Relaxed structures from a DFT study of an adlayer of atomic Cu on Al/Cu-terminated η2-CuAl(001) (axes b < c < a)

They can include metastable forms and reference structures, such as a clean host or a free molecule. Learned potentials proposed many of the starting structures, and made any amorphous part.

A slab (Al60Cu75), relaxed in rev-vdW-DF2 with the first 80 atoms held:
135
Lattice="11.861 0 0 -5.7262 10.3872 0 0 0 27.5" pbc="T T F"
Al 3.222 1.439 6
Cu 5.719 1.651 6.026
Al -0.295 3.516 6
Cu 2.202 3.728 6.026
Al 8.048 5.594 6
Cu -1.315 5.806 6.026
Al 4.531 7.671 6
Cu 7.028 7.883 6.026
Al 1.013 9.749 6
Cu 3.511 9.961 6.026
Al 8.217 1.863 6.053
Al 4.699 3.94 6.053
Al 1.182 6.018 6.053
Al -2.335 8.095 6.053
Al 6.008 10.173 6.053
Cu 1.074 1.818 7.314
Cu 9.417 3.895 7.314
Cu 5.9 5.973 7.314
Cu 2.382 8.05 7.314
Cu -1.135 10.128 7.314
Cu 10.333 1.429 7.399
Cu 6.815 3.507 7.399
Cu 3.298 5.584 7.399
Cu -0.219 7.662 7.399
Cu -3.737 9.739 7.399
Al 5.745 1.694 8.638
Al 2.228 3.772 8.638
Al -1.29 5.849 8.638
Al 7.054 7.926 8.638
Al 3.536 10.004 8.638
Al 2.954 0.985 8.86
Al -0.563 3.063 8.86
Al 7.78 5.14 8.86
Al 4.263 7.217 8.86
Al 0.745 9.295 8.86
Al 0.163 0.276 9.083
Al 8.507 2.353 9.083
Al 4.989 4.431 9.083
Al 1.472 6.508 9.083
Al -2.046 8.586 9.083
Cu 7.436 0.541 10.321
Cu 3.919 2.618 10.321
Cu 0.401 4.696 10.321
Cu -3.116 6.773 10.321
Cu 5.227 8.851 10.321
Cu 4.834 0.152 10.406
Cu 1.317 2.229 10.406
Cu -2.201 4.307 10.406
Cu 6.143 6.384 10.406
Cu 2.625 8.462 10.406
Al 9.552 0.107 11.668
Cu 0.189 0.319 11.694
Al 2.686 0.531 11.72
Al 6.035 2.185 11.668
Cu 8.532 2.397 11.694
Al -0.832 2.608 11.72
Al 2.517 4.262 11.668
Cu 5.015 4.474 11.694
Al 7.512 4.686 11.72
Al -1 6.34 11.668
Cu 1.497 6.551 11.694
Al 3.995 6.763 11.72
Al -4.518 8.417 11.668
Cu -2.02 8.629 11.694
Al 0.477 8.841 11.72
Cu 7.404 0.486 12.982
Cu 3.886 2.564 12.982
Cu 0.369 4.641 12.982
Cu -3.148 6.718 12.982
Cu 5.195 8.796 12.982
Cu 4.802 0.097 13.067
Cu 1.284 2.175 13.067
Cu -2.233 4.252 13.067
Cu 6.111 6.33 13.067
Cu 2.593 8.407 13.067
Al 0.214 0.362 14.305
Al 8.557 2.44 14.305
Al 5.04 4.517 14.305
Al 1.523 6.595 14.305
Al -1.995 8.672 14.305
Al 5.785 1.744 14.522
Al 2.259 3.829 14.521
Al -1.272 5.889 14.536
Al 7.063 7.958 14.544
Al 3.546 10.015 14.572
Al 2.976 1.018 14.739
Al -0.552 3.091 14.724
Al 7.789 5.159 14.72
Al 0.755 9.317 14.713
Al 4.29 7.248 14.788
Cu 10.233 1.291 16.007
Cu 6.729 3.355 16.033
Cu 0.626 5.068 16.044
Cu 3.203 5.461 16.03
Cu -2.898 7.151 16.042
Cu -0.277 7.499 16.003
Cu -3.829 9.592 15.998
Cu 7.675 0.909 16.061
Cu 4.134 2.99 16.051
Cu 5.413 9.205 16.067
Cu -0.514 3.182 17.225
Cu 7.855 5.251 17.205
Cu 0.827 9.387 17.203
Al 0.523 0.877 17.288
Cu 3.034 1.081 17.27
Al -1.697 9.155 17.308
Al 5.512 1.311 17.355
Al 8.846 2.951 17.442
Al 1.986 3.359 17.35
Al -1.496 5.511 17.429
Cu 4.359 7.285 17.432
Al 5.28 4.932 17.451
Al 6.865 7.63 17.459
Al 1.821 7.093 17.581
Al 3.308 9.544 17.59
Cu 7.654 0.922 18.63
Cu 10.189 1.173 18.62
Cu 3.113 5.254 18.648
Cu 0.613 5.142 18.699
Cu -0.396 7.419 18.665
Cu 5.558 9.348 18.676
Cu -3.83 9.578 18.704
Cu 4.161 3.003 18.762
Cu 6.687 3.319 18.799
Cu -2.89 7.241 18.785
Cu 6.729 5.91 19.245
Cu 9.009 4.79 19.393
Cu 0.914 9.295 19.617
Cu 0.533 1.11 19.747
Cu -0.792 3.309 19.683
Cu 3.002 1.114 19.837
Cu 5.492 1.128 19.819
Cu 1.792 3.272 19.792
Cu -1.552 9.335 19.763
Cu 8.723 2.511 20.071

A slab (Al60Cu80), relaxed in rev-vdW-DF2 with the first 80 atoms held:
140
Lattice="11.861 0 0 -5.7262 10.3872 0 0 0 27.5" pbc="T T F"
Al 3.222 1.439 6
Cu 5.719 1.651 6.026
Al -0.295 3.516 6
Cu 2.202 3.728 6.026
Al 8.048 5.594 6
Cu -1.315 5.806 6.026
Al 4.531 7.671 6
Cu 7.028 7.883 6.026
Al 1.013 9.749 6
Cu 3.511 9.961 6.026
Al 8.217 1.863 6.053
Al 4.699 3.94 6.053
Al 1.182 6.018 6.053
Al -2.335 8.095 6.053
Al 6.008 10.173 6.053
Cu 1.074 1.818 7.314
Cu 9.417 3.895 7.314
Cu 5.9 5.973 7.314
Cu 2.382 8.05 7.314
Cu -1.135 10.128 7.314
Cu 10.333 1.429 7.399
Cu 6.815 3.507 7.399
Cu 3.298 5.584 7.399
Cu -0.219 7.662 7.399
Cu -3.737 9.739 7.399
Al 5.745 1.694 8.638
Al 2.228 3.772 8.638
Al -1.29 5.849 8.638
Al 7.054 7.926 8.638
Al 3.536 10.004 8.638
Al 2.954 0.985 8.86
Al -0.563 3.063 8.86
Al 7.78 5.14 8.86
Al 4.263 7.217 8.86
Al 0.745 9.295 8.86
Al 0.163 0.276 9.083
Al 8.507 2.353 9.083
Al 4.989 4.431 9.083
Al 1.472 6.508 9.083
Al -2.046 8.586 9.083
Cu 7.436 0.541 10.321
Cu 3.919 2.618 10.321
Cu 0.401 4.696 10.321
Cu -3.116 6.773 10.321
Cu 5.227 8.851 10.321
Cu 4.834 0.152 10.406
Cu 1.317 2.229 10.406
Cu -2.201 4.307 10.406
Cu 6.143 6.384 10.406
Cu 2.625 8.462 10.406
Al 9.552 0.107 11.668
Cu 0.189 0.319 11.694
Al 2.686 0.531 11.72
Al 6.035 2.185 11.668
Cu 8.532 2.397 11.694
Al -0.832 2.608 11.72
Al 2.517 4.262 11.668
Cu 5.015 4.474 11.694
Al 7.512 4.686 11.72
Al -1 6.34 11.668
Cu 1.497 6.551 11.694
Al 3.995 6.763 11.72
Al -4.518 8.417 11.668
Cu -2.02 8.629 11.694
Al 0.477 8.841 11.72
Cu 7.404 0.486 12.982
Cu 3.886 2.564 12.982
Cu 0.369 4.641 12.982
Cu -3.148 6.718 12.982
Cu 5.195 8.796 12.982
Cu 4.802 0.097 13.067
Cu 1.284 2.175 13.067
Cu -2.233 4.252 13.067
Cu 6.111 6.33 13.067
Cu 2.593 8.407 13.067
Al 0.214 0.362 14.305
Al 8.557 2.44 14.305
Al 5.04 4.517 14.305
Al 1.523 6.595 14.305
Al -1.995 8.672 14.305
Al 5.771 1.739 14.528
Al 2.254 3.816 14.528
Al -1.264 5.894 14.528
Al 7.08 7.971 14.528
Al 3.563 10.048 14.528
Al 2.968 1.009 14.732
Al -0.549 3.086 14.731
Al 7.794 5.164 14.731
Al 4.277 7.241 14.731
Al 0.759 9.319 14.732
Cu 10.242 1.274 16.024
Cu 6.724 3.352 16.024
Cu 3.207 5.429 16.024
Cu -0.31 7.506 16.024
Cu -3.828 9.584 16.024
Cu 7.658 0.916 16.072
Cu 4.141 2.994 16.072
Cu 0.623 5.071 16.072
Cu -2.894 7.149 16.072
Cu 5.45 9.226 16.072
Cu 3.014 1.087 17.243
Cu -0.503 3.164 17.241
Cu 7.841 5.242 17.241
Cu 4.323 7.319 17.241
Cu 0.806 9.396 17.242
Al 0.515 0.871 17.362
Al 5.505 1.286 17.388
Al 8.858 2.948 17.361
Al 1.987 3.364 17.388
Al 5.341 5.026 17.362
Al -1.53 5.441 17.388
Al 1.824 7.103 17.362
Al 6.813 7.519 17.388
Al -1.694 9.18 17.361
Al 3.296 9.596 17.388
Cu 7.701 0.989 18.75
Cu 10.182 1.174 18.71
Cu 4.183 3.066 18.75
Cu 6.665 3.251 18.71
Cu 0.666 5.144 18.75
Cu 3.148 5.328 18.71
Cu -2.851 7.221 18.75
Cu -0.37 7.406 18.71
Cu 5.493 9.299 18.75
Cu -3.887 9.484 18.71
Cu 3.008 1.076 19.749
Cu -0.509 3.154 19.746
Cu 7.834 5.231 19.747
Cu 4.317 7.308 19.746
Cu 0.8 9.386 19.748
Cu 0.578 0.978 19.836
Cu 5.438 1.174 19.847
Cu 8.921 3.056 19.836
Cu 1.921 3.252 19.847
Cu 5.404 5.133 19.836
Cu -1.597 5.329 19.847
Cu 1.887 7.21 19.836
Cu 6.747 7.407 19.847
Cu -1.631 9.288 19.836
Cu 3.23 9.484 19.847

A slab (Al60Cu80), relaxed in rev-vdW-DF2 with the first 80 atoms held:
140
Lattice="11.861 0 0 -5.7262 10.3872 0 0 0 27.5" pbc="T T F"
Al 3.222 1.439 6
Cu 5.719 1.651 6.026
Al -0.295 3.516 6
Cu 2.202 3.728 6.026
Al 8.048 5.594 6
Cu -1.315 5.806 6.026
Al 4.531 7.671 6
Cu 7.028 7.883 6.026
Al 1.013 9.749 6
Cu 3.511 9.961 6.026
Al 8.217 1.863 6.053
Al 4.699 3.94 6.053
Al 1.182 6.018 6.053
Al -2.335 8.095 6.053
Al 6.008 10.173 6.053
Cu 1.074 1.818 7.314
Cu 9.417 3.895 7.314
Cu 5.9 5.973 7.314
Cu 2.382 8.05 7.314
Cu -1.135 10.128 7.314
Cu 10.333 1.429 7.399
Cu 6.815 3.507 7.399
Cu 3.298 5.584 7.399
Cu -0.219 7.662 7.399
Cu -3.737 9.739 7.399
Al 5.745 1.694 8.638
Al 2.228 3.772 8.638
Al -1.29 5.849 8.638
Al 7.054 7.926 8.638
Al 3.536 10.004 8.638
Al 2.954 0.985 8.86
Al -0.563 3.063 8.86
Al 7.78 5.14 8.86
Al 4.263 7.217 8.86
Al 0.745 9.295 8.86
Al 0.163 0.276 9.083
Al 8.507 2.353 9.083
Al 4.989 4.431 9.083
Al 1.472 6.508 9.083
Al -2.046 8.586 9.083
Cu 7.436 0.541 10.321
Cu 3.919 2.618 10.321
Cu 0.401 4.696 10.321
Cu -3.116 6.773 10.321
Cu 5.227 8.851 10.321
Cu 4.834 0.152 10.406
Cu 1.317 2.229 10.406
Cu -2.201 4.307 10.406
Cu 6.143 6.384 10.406
Cu 2.625 8.462 10.406
Al 9.552 0.107 11.668
Cu 0.189 0.319 11.694
Al 2.686 0.531 11.72
Al 6.035 2.185 11.668
Cu 8.532 2.397 11.694
Al -0.832 2.608 11.72
Al 2.517 4.262 11.668
Cu 5.015 4.474 11.694
Al 7.512 4.686 11.72
Al -1 6.34 11.668
Cu 1.497 6.551 11.694
Al 3.995 6.763 11.72
Al -4.518 8.417 11.668
Cu -2.02 8.629 11.694
Al 0.477 8.841 11.72
Cu 7.404 0.486 12.982
Cu 3.886 2.564 12.982
Cu 0.369 4.641 12.982
Cu -3.148 6.718 12.982
Cu 5.195 8.796 12.982
Cu 4.802 0.097 13.067
Cu 1.284 2.175 13.067
Cu -2.233 4.252 13.067
Cu 6.111 6.33 13.067
Cu 2.593 8.407 13.067
Al 0.214 0.362 14.305
Al 8.557 2.44 14.305
Al 5.04 4.517 14.305
Al 1.523 6.595 14.305
Al -1.995 8.672 14.305
Al 5.761 1.743 14.52
Al 2.245 3.8 14.545
Al -1.256 5.904 14.519
Al 7.09 7.988 14.53
Al 3.576 10.055 14.515
Al -0.55 3.086 14.736
Al 7.802 5.175 14.735
Al 4.281 7.248 14.734
Al 0.761 9.322 14.738
Al 2.967 1.009 14.756
Cu 7.661 0.91 16.035
Cu 10.269 1.263 16.029
Cu 6.729 3.364 15.993
Cu 3.209 5.433 16.014
Cu -0.33 7.53 16.03
Cu 4.114 3.004 16.065
Cu 0.634 5.055 16.064
Cu -2.894 7.151 16.071
Cu 5.459 9.23 16.078
Cu -3.826 9.593 16.068
Cu 3.054 1.081 17.278
Al 8.844 2.917 17.33
Cu -0.497 3.15 17.258
Al 5.353 5.004 17.336
Cu 7.841 5.226 17.264
Al -1.534 5.411 17.329
Al 1.813 7.136 17.308
Cu 4.324 7.318 17.254
Cu 0.768 9.436 17.264
Al 3.258 9.594 17.336
Al 5.579 1.412 17.366
Al 6.821 7.507 17.37
Al 0.516 0.853 17.51
Al 2.003 3.36 17.515
Al -1.72 9.162 17.482
Cu 3.224 5.457 18.613
Cu 10.121 1.117 18.658
Cu 6.728 3.295 18.714
Cu 0.68 5.157 18.672
Cu -2.901 7.07 18.704
Cu -0.385 7.355 18.669
Cu 5.39 9.15 18.68
Cu 7.623 0.983 18.776
Cu 4.207 3.075 18.809
Cu -3.899 9.47 18.804
Cu 4.498 0.632 19.381
Cu 2.16 1.583 19.527
Cu -0.123 2.923 19.709
Cu 9.097 3.035 19.78
Cu 5.429 5.147 19.82
Cu -1.508 5.171 19.79
Cu 1.844 7.22 19.811
Cu 0.61 9.397 19.758
Cu 3.111 9.446 19.797
Cu 7.883 5.174 19.861
Cu 4.293 7.303 19.898
Cu 6.752 7.375 19.857
Cu -1.833 8.791 20.047
Cu 0.124 0.467 20.118
Cu 2.182 3.908 20.123

A slab (Al60Cu80), relaxed in rev-vdW-DF2 with the first 80 atoms held:
140
Lattice="11.861 0 0 -5.7262 10.3872 0 0 0 27.5" pbc="T T F"
Al 3.222 1.439 6
Cu 5.719 1.651 6.026
Al -0.295 3.516 6
Cu 2.202 3.728 6.026
Al 8.048 5.594 6
Cu -1.315 5.806 6.026
Al 4.531 7.671 6
Cu 7.028 7.883 6.026
Al 1.013 9.749 6
Cu 3.511 9.961 6.026
Al 8.217 1.863 6.053
Al 4.699 3.94 6.053
Al 1.182 6.018 6.053
Al -2.335 8.095 6.053
Al 6.008 10.173 6.053
Cu 1.074 1.818 7.314
Cu 9.417 3.895 7.314
Cu 5.9 5.973 7.314
Cu 2.382 8.05 7.314
Cu -1.135 10.128 7.314
Cu 10.333 1.429 7.399
Cu 6.815 3.507 7.399
Cu 3.298 5.584 7.399
Cu -0.219 7.662 7.399
Cu -3.737 9.739 7.399
Al 5.745 1.694 8.638
Al 2.228 3.772 8.638
Al -1.29 5.849 8.638
Al 7.054 7.926 8.638
Al 3.536 10.004 8.638
Al 2.954 0.985 8.86
Al -0.563 3.063 8.86
Al 7.78 5.14 8.86
Al 4.263 7.217 8.86
Al 0.745 9.295 8.86
Al 0.163 0.276 9.083
Al 8.507 2.353 9.083
Al 4.989 4.431 9.083
Al 1.472 6.508 9.083
Al -2.046 8.586 9.083
Cu 7.436 0.541 10.321
Cu 3.919 2.618 10.321
Cu 0.401 4.696 10.321
Cu -3.116 6.773 10.321
Cu 5.227 8.851 10.321
Cu 4.834 0.152 10.406
Cu 1.317 2.229 10.406
Cu -2.201 4.307 10.406
Cu 6.143 6.384 10.406
Cu 2.625 8.462 10.406
Al 9.552 0.107 11.668
Cu 0.189 0.319 11.694
Al 2.686 0.531 11.72
Al 6.035 2.185 11.668
Cu 8.532 2.397 11.694
Al -0.832 2.608 11.72
Al 2.517 4.262 11.668
Cu 5.015 4.474 11.694
Al 7.512 4.686 11.72
Al -1 6.34 11.668
Cu 1.497 6.551 11.694
Al 3.995 6.763 11.72
Al -4.518 8.417 11.668
Cu -2.02 8.629 11.694
Al 0.477 8.841 11.72
Cu 7.404 0.486 12.982
Cu 3.886 2.564 12.982
Cu 0.369 4.641 12.982
Cu -3.148 6.718 12.982
Cu 5.195 8.796 12.982
Cu 4.802 0.097 13.067
Cu 1.284 2.175 13.067
Cu -2.233 4.252 13.067
Cu 6.111 6.33 13.067
Cu 2.593 8.407 13.067
Al 0.214 0.362 14.305
Al 8.557 2.44 14.305
Al 5.04 4.517 14.305
Al 1.523 6.595 14.305
Al -1.995 8.672 14.305
Al 5.771 1.739 14.531
Al 2.256 3.818 14.53
Al -1.262 5.896 14.53
Al 7.082 7.973 14.53
Al 3.563 10.051 14.53
Al 2.971 1.012 14.736
Al -0.547 3.09 14.735
Al 7.797 5.168 14.736
Al 4.279 7.245 14.735
Al 0.76 9.322 14.736
Cu 10.244 1.278 16.025
Cu 6.726 3.356 16.025
Cu 3.209 5.433 16.025
Cu -0.309 7.511 16.025
Cu -3.825 9.588 16.025
Cu 7.659 0.92 16.074
Cu 4.144 2.997 16.074
Cu 0.626 5.076 16.075
Cu -2.892 7.153 16.076
Cu 5.452 9.231 16.075
Cu -0.5 3.17 17.248
Cu 4.326 7.324 17.248
Cu 3.018 1.092 17.251
Cu 7.843 5.246 17.251
Cu 0.809 9.402 17.251
Al 0.519 0.875 17.363
Al 5.508 1.292 17.399
Al 8.86 2.951 17.363
Al 1.992 3.369 17.395
Al 5.342 5.028 17.364
Al -1.526 5.448 17.395
Al 1.825 7.109 17.363
Al 6.817 7.526 17.394
Al -1.691 9.186 17.363
Al 3.298 9.603 17.395
Cu 10.188 1.182 18.714
Cu 6.67 3.26 18.716
Cu 3.152 5.337 18.714
Cu -0.366 7.414 18.715
Cu -3.882 9.492 18.715
Cu 7.705 0.995 18.759
Cu 4.188 3.073 18.758
Cu 0.67 5.151 18.756
Cu -2.848 7.227 18.757
Cu 5.497 9.305 18.756
Cu 0.581 0.984 19.84
Cu 3.011 1.085 19.761
Cu 8.927 3.062 19.84
Cu -0.505 3.162 19.753
Cu 5.408 5.14 19.84
Cu 7.839 5.238 19.758
Cu 1.89 7.216 19.84
Cu 4.322 7.315 19.752
Cu -1.627 9.296 19.839
Cu 0.805 9.392 19.761
Cu 5.446 1.187 19.859
Cu 1.927 3.264 19.855
Cu -1.591 5.338 19.855
Cu 6.752 7.415 19.855
Cu 3.236 9.494 19.855

A slab (Al60Cu80), relaxed in rev-vdW-DF2 with the first 80 atoms held:
140
Lattice="11.861 0 0 -5.7262 10.3872 0 0 0 27.5" pbc="T T F"
Al 3.222 1.439 6
Cu 5.719 1.651 6.026
Al -0.295 3.516 6
Cu 2.202 3.728 6.026
Al 8.048 5.594 6
Cu -1.315 5.806 6.026
Al 4.531 7.671 6
Cu 7.028 7.883 6.026
Al 1.013 9.749 6
Cu 3.511 9.961 6.026
Al 8.217 1.863 6.053
Al 4.699 3.94 6.053
Al 1.182 6.018 6.053
Al -2.335 8.095 6.053
Al 6.008 10.173 6.053
Cu 1.074 1.818 7.314
Cu 9.417 3.895 7.314
Cu 5.9 5.973 7.314
Cu 2.382 8.05 7.314
Cu -1.135 10.128 7.314
Cu 10.333 1.429 7.399
Cu 6.815 3.507 7.399
Cu 3.298 5.584 7.399
Cu -0.219 7.662 7.399
Cu -3.737 9.739 7.399
Al 5.745 1.694 8.638
Al 2.228 3.772 8.638
Al -1.29 5.849 8.638
Al 7.054 7.926 8.638
Al 3.536 10.004 8.638
Al 2.954 0.985 8.86
Al -0.563 3.063 8.86
Al 7.78 5.14 8.86
Al 4.263 7.217 8.86
Al 0.745 9.295 8.86
Al 0.163 0.276 9.083
Al 8.507 2.353 9.083
Al 4.989 4.431 9.083
Al 1.472 6.508 9.083
Al -2.046 8.586 9.083
Cu 7.436 0.541 10.321
Cu 3.919 2.618 10.321
Cu 0.401 4.696 10.321
Cu -3.116 6.773 10.321
Cu 5.227 8.851 10.321
Cu 4.834 0.152 10.406
Cu 1.317 2.229 10.406
Cu -2.201 4.307 10.406
Cu 6.143 6.384 10.406
Cu 2.625 8.462 10.406
Al 9.552 0.107 11.668
Cu 0.189 0.319 11.694
Al 2.686 0.531 11.72
Al 6.035 2.185 11.668
Cu 8.532 2.397 11.694
Al -0.832 2.608 11.72
Al 2.517 4.262 11.668
Cu 5.015 4.474 11.694
Al 7.512 4.686 11.72
Al -1 6.34 11.668
Cu 1.497 6.551 11.694
Al 3.995 6.763 11.72
Al -4.518 8.417 11.668
Cu -2.02 8.629 11.694
Al 0.477 8.841 11.72
Cu 7.404 0.486 12.982
Cu 3.886 2.564 12.982
Cu 0.369 4.641 12.982
Cu -3.148 6.718 12.982
Cu 5.195 8.796 12.982
Cu 4.802 0.097 13.067
Cu 1.284 2.175 13.067
Cu -2.233 4.252 13.067
Cu 6.111 6.33 13.067
Cu 2.593 8.407 13.067
Al 0.214 0.362 14.305
Al 8.557 2.44 14.305
Al 5.04 4.517 14.305
Al 1.523 6.595 14.305
Al -1.995 8.672 14.305
Al 5.746 1.753 14.51
Al -1.268 5.879 14.547
Al 3.591 10.041 14.507
Al 2.244 3.802 14.554
Al 7.084 7.969 14.556
Al 2.962 1.013 14.746
Al 4.285 7.244 14.718
Al 0.754 9.314 14.721
Al -0.543 3.094 14.764
Al 7.806 5.182 14.751
Cu 7.638 0.863 15.955
Cu 10.282 1.253 16.023
Cu 6.693 3.396 15.972
Cu 3.241 5.433 16
Cu -0.312 7.521 16.011
Cu 4.12 3.022 16.086
Cu 0.631 5.052 16.106
Cu -2.907 7.142 16.097
Cu 5.475 9.226 16.075
Cu -3.835 9.602 16.068
Al 1.859 7.164 17.244
Cu 4.351 7.332 17.231
Cu 3.047 1.101 17.252
Al 8.71 2.734 17.276
Cu -0.592 3.184 17.314
Cu 7.917 5.165 17.293
Cu 0.784 9.451 17.272
Al 3.277 9.656 17.349
Al 5.639 1.43 17.35
Al -1.477 5.501 17.436
Al -1.689 9.159 17.364
Al 0.495 0.899 17.531
Al 1.959 3.364 17.524
Al 5.402 5.007 17.493
Al 6.823 7.504 17.49
Cu 3.197 5.466 18.523
Cu -0.229 7.494 18.593
Cu 5.391 9.245 18.613
Cu 4.193 2.917 18.713
Cu -2.933 7.105 18.712
Cu -3.685 9.647 18.742
Cu 7.612 0.914 18.817
Cu 10.102 1.269 18.798
Cu 6.764 3.297 18.81
Cu 0.683 5.177 18.761
Cu 9.416 3.895 19.213
Cu 4.518 0.463 19.282
Cu 2.233 1.611 19.589
Cu 7.095 5.674 19.585
Cu 0.051 2.906 19.694
Cu 2.029 7.218 19.78
Cu 4.662 7.152 19.766
Cu 3.242 9.387 19.809
Cu 0.718 9.363 19.862
Cu 0.215 0.415 20.114
Cu 2.348 3.949 20.144
Cu 4.941 4.714 20.086
Cu -1.3 5.874 20.054
Cu 6.985 8.064 20.084
Cu -1.76 8.65 20.108

A slab (Al60Cu84), relaxed in rev-vdW-DF2 with the first 80 atoms held:
144
Lattice="11.861 0 0 -5.7262 10.3872 0 0 0 27.5" pbc="T T F"
Al 3.222 1.439 6
Cu 5.719 1.651 6.026
Al -0.295 3.516 6
Cu 2.202 3.728 6.026
Al 8.048 5.594 6
Cu -1.315 5.806 6.026
Al 4.531 7.671 6
Cu 7.028 7.883 6.026
Al 1.013 9.749 6
Cu 3.511 9.961 6.026
Al 8.217 1.863 6.053
Al 4.699 3.94 6.053
Al 1.182 6.018 6.053
Al -2.335 8.095 6.053
Al 6.008 10.173 6.053
Cu 1.074 1.818 7.314
Cu 9.417 3.895 7.314
Cu 5.9 5.973 7.314
Cu 2.382 8.05 7.314
Cu -1.135 10.128 7.314
Cu 10.333 1.429 7.399
Cu 6.815 3.507 7.399
Cu 3.298 5.584 7.399
Cu -0.219 7.662 7.399
Cu -3.737 9.739 7.399
Al 5.745 1.694 8.638
Al 2.228 3.772 8.638
Al -1.29 5.849 8.638
Al 7.054 7.926 8.638
Al 3.536 10.004 8.638
Al 2.954 0.985 8.86
Al -0.563 3.063 8.86
Al 7.78 5.14 8.86
Al 4.263 7.217 8.86
Al 0.745 9.295 8.86
Al 0.163 0.276 9.083
Al 8.507 2.353 9.083
Al 4.989 4.431 9.083
Al 1.472 6.508 9.083
Al -2.046 8.586 9.083
Cu 7.436 0.541 10.321
Cu 3.919 2.618 10.321
Cu 0.401 4.696 10.321
Cu -3.116 6.773 10.321
Cu 5.227 8.851 10.321
Cu 4.834 0.152 10.406
Cu 1.317 2.229 10.406
Cu -2.201 4.307 10.406
Cu 6.143 6.384 10.406
Cu 2.625 8.462 10.406
Al 9.552 0.107 11.668
Cu 0.189 0.319 11.694
Al 2.686 0.531 11.72
Al 6.035 2.185 11.668
Cu 8.532 2.397 11.694
Al -0.832 2.608 11.72
Al 2.517 4.262 11.668
Cu 5.015 4.474 11.694
Al 7.512 4.686 11.72
Al -1 6.34 11.668
Cu 1.497 6.551 11.694
Al 3.995 6.763 11.72
Al -4.518 8.417 11.668
Cu -2.02 8.629 11.694
Al 0.477 8.841 11.72
Cu 7.404 0.486 12.982
Cu 3.886 2.564 12.982
Cu 0.369 4.641 12.982
Cu -3.148 6.718 12.982
Cu 5.195 8.796 12.982
Cu 4.802 0.097 13.067
Cu 1.284 2.175 13.067
Cu -2.233 4.252 13.067
Cu 6.111 6.33 13.067
Cu 2.593 8.407 13.067
Al 0.214 0.362 14.305
Al 8.557 2.44 14.305
Al 5.04 4.517 14.305
Al 1.523 6.595 14.305
Al -1.995 8.672 14.305
Al -1.263 5.894 14.522
Al 7.063 7.939 14.538
Al 3.565 10.056 14.517
Al 5.77 1.735 14.553
Al 2.25 3.812 14.554
Al 2.976 1.021 14.744
Al 7.791 5.152 14.735
Al 4.269 7.235 14.736
Al -0.534 3.111 14.766
Al 0.775 9.345 14.768
Cu 10.246 1.308 16
Cu -2.931 7.127 16.046
Cu -0.293 7.528 15.997
Cu 5.453 9.183 16.042
Cu -3.825 9.587 15.958
Cu 7.626 0.939 16.084
Cu 4.141 2.993 16.051
Cu 6.7 3.382 16.06
Cu 0.649 5.052 16.08
Cu 3.248 5.422 16.057
Al 0.487 0.77 17.202
Cu 7.855 5.239 17.248
Al -1.77 9.101 17.206
Cu 3.025 1.102 17.284
Cu -0.402 3.159 17.34
Al -1.471 5.515 17.333
Al 1.754 7.104 17.315
Cu 4.314 7.335 17.253
Cu 0.758 9.478 17.343
Al 3.34 9.702 17.305
Al 8.894 2.893 17.358
Al 5.545 1.557 17.531
Al 2.206 3.528 17.531
Al 5.322 4.999 17.546
Al 6.816 7.527 17.528
Cu -3.801 9.629 18.596
Cu 7.698 0.859 18.677
Cu 10.436 1.322 18.703
Cu 0.571 5.094 18.664
Cu -2.897 7.048 18.728
Cu -0.35 7.697 18.7
Cu 5.352 9.179 18.719
Cu 6.905 3.393 18.775
Cu 3.145 5.629 18.76
Cu 1.235 1.967 19.18
Cu 2.961 8.192 19.226
Cu -1.096 10.347 19.172
Cu 3.748 2.332 19.348
Cu 9.181 4.517 19.287
Cu 7.051 5.706 19.671
Cu 5.012 6.92 19.755
Cu -0.641 3.365 20.031
Cu 4.92 4.359 19.978
Cu 1 9.385 20.075
Cu 5.988 1.695 20.223
Cu 8.764 2.359 20.22
Cu 2.117 3.998 20.215
Cu 1.364 6.734 20.237
Cu 7.166 8.14 20.222
Cu -1.093 6.012 20.259
Cu 3.594 10.243 20.271
Cu 0.118 0.223 20.393
Cu -2.061 8.525 20.392
Cu 2.632 0.446 20.575
